Relaxed structures from a DFT study of As on Ga's site at the P core of the perfect 60° dislocation in GaP (F-43m)

They can include metastable forms and reference structures, such as a clean host or a free molecule. Learned potentials proposed many of the starting structures, and made any amorphous part.

The defect in the dipole's cell (AsGa287P288), relaxed in r2SCAN:
576
Lattice="18.2202 -18.9769 -0.8794 21.7806 18.9769 0.4988 0 0 15.4207" pbc="T T T"
P 23.843 -0.413 -0.234
P 22.118 -3.566 0.005
Ga 17.604 -2.755 0.017
Ga 24.333 -2.754 0.004
Ga 22.29 -5.934 0.132
P 19.858 -16.216 0.195
Ga 15.508 -15.423 0.25
Ga 22.146 -15.415 0.19
P 22.305 -13.042 0.221
Ga 24.576 -12.275 0.231
P 24.627 -9.877 0.214
Ga 20.131 -9.096 0.213
Ga 26.879 -9.065 0.247
P 20.076 -6.73 0.159
P 26.883 -6.641 0.188
P 15.434 -3.597 0.163
P 29.167 -3.287 0.173
P 10.658 -0.559 0.183
P 15.656 -13.065 0.31
Ga 17.875 -12.265 0.251
P 17.919 -9.906 0.258
Ga 15.637 -5.962 0.283
Ga 29.136 -5.751 0.251
Ga 13.534 -9.124 0.378
P 13.477 -6.792 0.379
Ga 11.277 -2.802 0.395
P 11.337 -9.89 0.493
Ga 31.625 -2.631 0.468
Ga 9.148 -6.095 0.607
P 38.897 -0.422 0.638
P 6.922 -6.764 0.704
P 9.198 -3.802 0.742
P 32.248 -0.309 0.704
Ga 34.562 0.425 0.667
Ga 4.998 -2.749 0.849
P 35.063 2.758 0.807
Ga 33.124 6.773 0.931
P 5.526 -0.429 1.039
Ga 7.877 0.307 1.039
Ga 1.179 0.416 1.013
Ga 30.906 3.817 0.967
P 30.899 6.113 1.026
P 8.485 2.642 1.095
P 28.748 3.01 1.118
Ga 28.688 9.897 1.131
P 13.713 -0.375 1.22
Ga 10.893 3.356 1.199
P 10.875 5.805 1.194
Ga 26.504 6.814 1.199
P 13.136 9.098 1.225
P 26.48 9.14 1.22
P 17.693 5.919 1.347
P 24.341 5.953 1.306
Ga 13.125 6.674 1.267
P 19.881 9.08 1.328
Ga 15.394 9.883 1.298
Ga 22.098 9.885 1.307
P 22.159 12.246 1.338
P 15.458 12.276 1.307
Ga 24.376 13.064 1.302
P 15.601 2.749 1.378
P 22.307 2.75 1.444
Ga 17.82 3.544 1.422
Ga 24.457 3.602 1.361
Ga 19.911 6.712 1.35
Ga 17.731 13.037 1.351
P 17.925 15.405 1.413
P 24.55 15.419 1.38
Ga 20.213 16.212 1.422
Ga 15.907 0.38 1.517
P 20.511 -0.43 1.659
P 27.157 -0.334 1.697
Ga 22.679 0.403 1.652
P 18.753 -3.588 1.95
Ga 20.938 -2.775 1.902
P 25.572 -3.508 1.974
Ga 27.827 -2.65 2.028
Ga 29.068 0.874 1.959
Ga 18.792 -15.415 2.131
Ga 21.199 -12.251 2.15
P 21.25 -9.879 2.143
Ga 23.489 -9.089 2.133
P 23.453 -6.707 2.074
Ga 18.947 -5.948 2.083
Ga 25.687 -5.891 2.093
P 16.543 -16.236 2.165
P 18.959 -13.053 2.173
P 27.999 -9.903 2.193
Ga 16.827 -9.135 2.195
P 16.77 -6.792 2.175
P 30.27 -6.607 2.208
As 14.54 -2.657 2.189
Ga 14.602 -12.252 2.253
P 14.621 -9.914 2.287
Ga 12.453 -5.995 2.336
Ga 32.561 -5.881 2.35
P 12.416 -3.634 2.287
Ga 10.257 -9.127 2.444
P 32.718 -3.493 2.403
P 10.261 -6.81 2.506
Ga 35.068 -2.752 2.466
P 35.575 -0.417 2.584
Ga 37.864 0.399 2.575
Ga 5.861 -5.965 2.65
Ga 8.164 -2.964 2.679
Ga 31.36 0.693 2.673
P 5.953 -3.629 2.75
Ga 34.101 3.64 2.754
P 34.177 5.967 2.836
P 2.211 -0.402 2.936
P 31.898 2.965 2.862
P 8.762 -0.697 2.994
Ga 4.503 0.41 2.962
P 5.012 2.75 2.995
Ga 7.362 3.48 3.02
P 7.467 5.879 3.045
Ga 29.815 6.854 2.976
P 29.799 9.166 3.035
Ga 12.583 0.269 3.139
Ga 27.65 3.771 3.065
P 27.618 6.083 3.109
Ga 9.749 6.642 3.107
Ga 12.011 9.934 3.134
P 12.154 2.639 3.152
P 14.3 5.896 3.216
Ga 23.225 6.732 3.236
P 16.523 9.083 3.233
P 23.192 9.088 3.226
Ga 25.387 9.911 3.162
P 25.429 12.251 3.212
P 25.57 2.81 3.293
Ga 14.396 3.504 3.272
P 21.032 5.91 3.281
Ga 16.541 6.699 3.263
Ga 18.764 9.868 3.255
P 18.832 12.239 3.276
Ga 21.075 13.041 3.274
P 21.271 15.404 3.34
Ga 23.52 16.236 3.321
P 18.976 2.724 3.371
Ga 21.166 3.543 3.355
P 17.121 -0.481 3.501
Ga 19.305 0.356 3.531
P 23.842 -0.413 3.619
Ga 25.973 0.484 3.577
P 22.118 -3.567 3.859
Ga 17.594 -2.823 3.863
Ga 24.332 -2.754 3.858
Ga 22.144 -15.414 4.046
P 20.077 -6.733 4.018
P 26.882 -6.641 4.044
Ga 22.29 -5.935 3.988
P 29.166 -3.288 4.028
P 19.857 -16.216 4.051
Ga 15.507 -15.425 4.106
P 22.302 -13.041 4.077
Ga 17.875 -12.27 4.112
Ga 24.574 -12.276 4.087
P 17.919 -9.913 4.125
P 24.625 -9.877 4.07
Ga 20.13 -9.099 4.071
Ga 26.878 -9.065 4.104
Ga 29.135 -5.752 4.106
P 15.532 -3.862 4.059
P 10.682 -0.627 4.081
P 15.655 -13.068 4.168
Ga 13.526 -9.151 4.233
Ga 15.704 -6.146 4.171
P 11.329 -9.907 4.349
P 13.488 -6.829 4.252
Ga 11.247 -2.884 4.252
Ga 31.624 -2.631 4.324
Ga 9.134 -6.118 4.453
P 38.896 -0.423 4.494
Ga 34.561 0.424 4.523
P 6.909 -6.774 4.552
P 9.152 -3.829 4.552
P 32.247 -0.309 4.559
Ga 4.997 -2.749 4.7
P 35.062 2.756 4.663
Ga 30.903 3.811 4.819
Ga 33.119 6.76 4.784
P 5.525 -0.428 4.892
Ga 7.87 0.306 4.895
Ga 1.177 0.417 4.869
P 30.894 6.106 4.88
P 8.486 2.638 4.951
P 28.746 3.005 4.971
P 10.879 5.785 5.05
Ga 28.682 9.889 4.983
Ga 10.908 3.327 5.055
Ga 13.124 6.665 5.123
Ga 26.501 6.81 5.052
P 13.135 9.091 5.08
P 26.474 9.135 5.073
P 13.857 -0.573 5.237
P 15.608 2.71 5.236
Ga 24.455 3.599 5.214
P 17.69 5.906 5.202
P 24.339 5.95 5.159
Ga 19.908 6.706 5.204
P 19.878 9.075 5.182
Ga 15.392 9.879 5.153
Ga 22.095 9.882 5.161
P 22.157 12.244 5.192
P 15.457 12.273 5.162
Ga 17.73 13.035 5.206
Ga 24.375 13.064 5.154
P 24.548 15.42 5.233
P 22.305 2.748 5.297
Ga 17.821 3.53 5.275
P 17.924 15.404 5.268
Ga 20.212 16.211 5.277
Ga 15.988 0.341 5.399
P 20.5 -0.434 5.506
Ga 22.671 0.4 5.499
P 27.155 -0.336 5.551
P 18.76 -3.594 5.808
P 25.57 -3.507 5.829
Ga 20.94 -2.776 5.758
Ga 29.067 0.87 5.814
P 23.452 -6.706 5.931
Ga 18.956 -5.952 5.948
Ga 25.686 -5.89 5.948
Ga 14.376 -2.858 5.851
Ga 27.825 -2.651 5.882
P 16.542 -16.237 6.022
Ga 18.79 -15.416 5.989
P 18.958 -13.054 6.035
Ga 21.197 -12.251 6.007
P 21.249 -9.879 6.001
P 27.999 -9.907 6.046
Ga 23.487 -9.088 5.989
Ga 14.601 -12.255 6.112
P 14.623 -9.919 6.148
Ga 16.839 -9.167 6.087
P 16.802 -6.837 6.091
P 30.27 -6.609 6.063
Ga 12.385 -6.039 6.183
Ga 32.561 -5.882 6.204
P 12.27 -3.718 6.166
Ga 10.233 -9.16 6.298
P 32.718 -3.494 6.258
Ga 35.069 -2.753 6.322
P 10.213 -6.856 6.357
P 35.574 -0.417 6.44
Ga 37.863 0.398 6.431
Ga 5.86 -5.967 6.503
Ga 8.172 -2.971 6.522
Ga 31.358 0.693 6.529
P 5.957 -3.631 6.597
Ga 34.1 3.639 6.611
P 31.896 2.964 6.717
P 34.176 5.966 6.692
P 8.77 -0.704 6.84
P 2.211 -0.402 6.79
Ga 4.502 0.411 6.816
Ga 29.805 6.837 6.831
P 5.012 2.75 6.85
Ga 7.363 3.479 6.875
Ga 27.646 3.762 6.919
P 7.467 5.877 6.899
P 29.779 9.145 6.89
P 12.172 2.594 7.004
P 27.61 6.073 6.963
Ga 9.752 6.635 6.959
Ga 12.011 9.931 6.988
Ga 25.387 9.912 7.016
Ga 12.623 0.205 7.066
P 25.566 2.806 7.148
Ga 14.402 3.487 7.125
P 14.302 5.884 7.069
P 21.038 5.92 7.136
Ga 16.54 6.693 7.116
Ga 23.229 6.737 7.091
P 16.523 9.078 7.087
P 23.193 9.091 7.08
Ga 18.764 9.866 7.109
P 18.832 12.238 7.13
P 25.428 12.252 7.065
Ga 21.075 13.04 7.129
P 18.993 2.745 7.229
Ga 21.18 3.558 7.211
P 21.27 15.403 7.194
Ga 23.519 16.235 7.176
P 17.182 -0.436 7.389
Ga 19.354 0.388 7.399
Ga 25.97 0.481 7.43
P 23.837 -0.414 7.471
P 22.119 -3.566 7.717
Ga 17.624 -2.771 7.707
Ga 24.332 -2.754 7.714
Ga 22.293 -5.934 7.848
P 15.484 -3.622 7.819
P 19.856 -16.217 7.909
Ga 22.143 -15.415 7.901
P 22.302 -13.041 7.933
Ga 24.573 -12.274 7.94
P 24.625 -9.876 7.925
Ga 20.133 -9.099 7.932
P 20.082 -6.732 7.884
P 26.881 -6.638 7.897
P 29.165 -3.287 7.883
Ga 15.506 -15.425 7.964
P 15.655 -13.068 8.027
Ga 17.878 -12.279 7.982
P 17.928 -9.927 8.007
Ga 26.877 -9.061 7.953
Ga 15.65 -5.97 7.959
Ga 29.135 -5.75 7.96
P 10.677 -0.647 7.95
Ga 13.534 -9.126 8.086
P 13.48 -6.797 8.095
Ga 11.195 -2.918 8.109
P 11.335 -9.898 8.203
Ga 31.624 -2.631 8.179
Ga 9.119 -6.128 8.309
P 38.896 -0.423 8.35
P 6.896 -6.783 8.409
P 9.108 -3.84 8.422
P 32.246 -0.309 8.415
Ga 34.561 0.424 8.379
P 35.061 2.757 8.52
Ga 5 -2.751 8.551
Ga 33.123 6.767 8.64
P 5.526 -0.431 8.743
Ga 7.87 0.3 8.739
Ga 1.178 0.415 8.724
Ga 30.904 3.814 8.676
P 30.897 6.109 8.736
P 8.489 2.633 8.803
P 28.746 3.007 8.826
Ga 28.675 9.881 8.839
Ga 10.915 3.313 8.9
P 10.881 5.778 8.898
Ga 26.5 6.807 8.908
P 13.136 9.089 8.933
P 26.469 9.131 8.929
P 24.338 5.951 9.015
Ga 13.125 6.661 8.974
P 19.88 9.079 9.037
Ga 15.393 9.879 9.006
Ga 22.097 9.884 9.016
P 22.158 12.246 9.047
P 15.458 12.272 9.016
Ga 24.376 13.064 9.009
P 13.859 -0.521 9.144
P 15.616 2.727 9.096
Ga 17.831 3.542 9.133
Ga 24.459 3.601 9.07
P 17.694 5.915 9.058
Ga 19.912 6.712 9.059
Ga 17.731 13.035 9.061
P 17.926 15.404 9.124
P 24.55 15.419 9.086
Ga 20.216 16.21 9.134
P 22.31 2.753 9.153
Ga 16.003 0.367 9.268
P 20.519 -0.422 9.372
P 27.154 -0.335 9.405
Ga 22.686 0.406 9.36
Ga 20.944 -2.767 9.615
P 18.759 -3.573 9.662
P 25.57 -3.507 9.687
Ga 14.357 -2.801 9.719
Ga 27.825 -2.65 9.738
Ga 29.067 0.872 9.668
Ga 18.793 -15.419 9.849
Ga 23.49 -9.088 9.846
P 23.454 -6.705 9.79
Ga 18.942 -5.933 9.797
Ga 25.688 -5.89 9.805
P 16.543 -16.237 9.879
P 18.962 -13.058 9.9
Ga 21.2 -12.251 9.865
P 21.252 -9.878 9.861
P 27.998 -9.898 9.893
Ga 16.816 -9.097 9.919
P 16.752 -6.741 9.893
P 30.271 -6.605 9.916
Ga 14.602 -12.242 9.967
P 14.619 -9.901 10.002
Ga 12.382 -6.026 10.035
P 12.266 -3.706 10.015
Ga 32.562 -5.88 10.058
P 32.719 -3.493 10.113
Ga 10.235 -9.156 10.151
P 10.213 -6.851 10.211
Ga 35.069 -2.752 10.177
P 35.575 -0.417 10.295
Ga 37.865 0.398 10.287
Ga 5.855 -5.969 10.361
Ga 8.149 -2.971 10.389
Ga 31.358 0.695 10.385
P 5.94 -3.633 10.46
Ga 34.1 3.644 10.466
P 34.178 5.972 10.549
P 2.213 -0.405 10.644
P 31.897 2.967 10.574
P 8.755 -0.702 10.691
Ga 4.503 0.408 10.67
P 5.012 2.748 10.702
Ga 7.361 3.48 10.725
P 7.467 5.88 10.749
Ga 29.807 6.839 10.686
P 29.781 9.147 10.745
Ga 27.648 3.764 10.776
P 27.611 6.074 10.819
Ga 9.747 6.65 10.798
Ga 12.012 9.936 10.838
Ga 12.605 0.249 10.948
P 12.162 2.625 10.868
P 14.303 5.895 10.924
Ga 23.231 6.739 10.947
P 16.524 9.084 10.943
P 23.192 9.092 10.937
Ga 25.386 9.911 10.872
P 25.424 12.251 10.922
P 25.569 2.807 11.004
Ga 14.401 3.502 10.982
P 21.04 5.924 10.992
Ga 16.543 6.7 10.972
Ga 18.766 9.869 10.965
P 18.835 12.24 10.986
Ga 21.078 13.041 10.985
Ga 23.529 16.233 11.034
P 18.996 2.753 11.086
Ga 21.184 3.563 11.067
P 21.277 15.403 11.051
P 17.187 -0.42 11.25
P 23.844 -0.411 11.331
Ga 19.36 0.398 11.259
Ga 25.975 0.482 11.288
P 22.113 -3.562 11.577
Ga 17.617 -2.756 11.563
Ga 24.33 -2.753 11.572
P 20.071 -6.721 11.732
Ga 22.287 -5.93 11.701
P 15.468 -3.583 11.699
P 29.167 -3.287 11.738
P 19.862 -16.222 11.764
Ga 15.507 -15.42 11.818
Ga 22.148 -15.417 11.756
P 22.307 -13.044 11.787
Ga 17.871 -12.251 11.827
Ga 24.578 -12.276 11.795
P 17.911 -9.886 11.841
P 24.629 -9.878 11.78
Ga 20.127 -9.089 11.784
Ga 26.881 -9.065 11.81
P 26.884 -6.641 11.753
Ga 15.641 -5.935 11.818
Ga 29.137 -5.75 11.815
P 10.659 -0.638 11.801
P 15.655 -13.06 11.88
Ga 13.532 -9.112 11.942
P 13.478 -6.781 11.95
Ga 11.19 -2.905 11.953
Ga 31.625 -2.63 12.034
P 11.336 -9.89 12.059
Ga 9.121 -6.123 12.164
P 38.899 -0.424 12.204
Ga 34.562 0.426 12.234
P 6.899 -6.781 12.265
P 9.109 -3.835 12.28
P 32.247 -0.307 12.27
Ga 5.01 -2.752 12.422
P 35.063 2.76 12.375
Ga 30.905 3.817 12.532
Ga 33.124 6.774 12.497
P 5.524 -0.428 12.6
Ga 7.866 0.307 12.593
Ga 1.182 0.412 12.58
P 30.899 6.112 12.592
P 8.482 2.644 12.654
P 28.747 3.01 12.683
Ga 10.884 3.383 12.733
P 10.871 5.821 12.74
Ga 28.677 9.884 12.694
Ga 13.126 6.679 12.825
Ga 26.501 6.809 12.764
P 13.137 9.102 12.786
P 26.471 9.133 12.784
Ga 24.459 3.601 12.927
P 17.696 5.922 12.914
P 24.34 5.951 12.871
Ga 19.914 6.715 12.916
P 19.882 9.082 12.894
Ga 15.395 9.885 12.861
Ga 22.099 9.886 12.873
P 22.16 12.247 12.904
P 15.459 12.277 12.871
Ga 17.732 13.037 12.916
Ga 24.379 13.065 12.869
P 24.557 15.419 12.95
P 13.831 -0.467 12.995
P 15.614 2.742 12.954
P 22.31 2.754 13.01
Ga 17.831 3.55 12.989
P 17.927 15.405 12.978
Ga 20.216 16.21 12.988
Ga 15.992 0.38 13.12
P 20.516 -0.42 13.23
Ga 22.686 0.406 13.218
P 27.158 -0.334 13.263
P 18.74 -3.569 13.524
P 25.572 -3.507 13.541
Ga 20.933 -2.765 13.476
Ga 29.069 0.874 13.525
P 23.453 -6.706 13.639
Ga 14.318 -2.742 13.594
Ga 27.827 -2.65 13.593
P 16.544 -16.236 13.73
Ga 18.793 -15.415 13.696
P 18.961 -13.052 13.738
Ga 21.201 -12.25 13.715
P 21.251 -9.878 13.708
Ga 23.49 -9.089 13.698
Ga 18.941 -5.929 13.653
Ga 25.688 -5.891 13.658
Ga 14.603 -12.239 13.82
P 28 -9.9 13.756
Ga 16.813 -9.084 13.774
P 16.746 -6.721 13.751
P 30.271 -6.606 13.773
P 14.62 -9.897 13.854
Ga 12.383 -6.01 13.891
Ga 32.562 -5.88 13.914
P 12.255 -3.687 13.868
Ga 10.238 -9.147 14.008
P 32.719 -3.492 13.968
Ga 35.07 -2.752 14.031
P 10.217 -6.841 14.069
P 35.576 -0.416 14.149
Ga 37.866 0.399 14.14
Ga 5.865 -5.967 14.221
Ga 31.36 0.696 14.24
P 5.969 -3.632 14.328
Ga 8.187 -2.976 14.268
Ga 34.102 3.646 14.321
P 31.898 2.968 14.429
P 34.179 5.975 14.404
P 8.739 -0.696 14.544
P 2.214 -0.405 14.502
Ga 4.507 0.409 14.529
Ga 29.808 6.844 14.542
P 5.014 2.749 14.56
Ga 7.362 3.481 14.583
Ga 27.648 3.767 14.632
P 7.469 5.879 14.608
P 29.784 9.152 14.601
Ga 12.553 0.426 14.734
P 12.128 2.74 14.685
P 27.613 6.077 14.675
Ga 9.749 6.646 14.666
Ga 12.012 9.936 14.698
Ga 25.39 9.913 14.729
Ga 14.399 3.533 14.833
P 14.304 5.919 14.777
P 21.039 5.923 14.848
Ga 16.546 6.71 14.828
Ga 23.231 6.739 14.803
P 16.526 9.091 14.798
P 23.195 9.093 14.793
Ga 18.768 9.873 14.821
P 18.835 12.242 14.842
P 25.432 12.253 14.781
Ga 21.077 13.042 14.841
P 18.991 2.751 14.942
P 25.569 2.808 14.86
Ga 21.18 3.56 14.922
P 21.273 15.404 14.906
Ga 23.522 16.234 14.889
P 17.167 -0.422 15.106
Ga 19.346 0.394 15.115
Ga 25.974 0.483 15.144
